Simulation summary

We ran DFT (PBE) on WC-type TeZr and found that its Fermi-surface average of vF is 2.748 10⁵ m/s.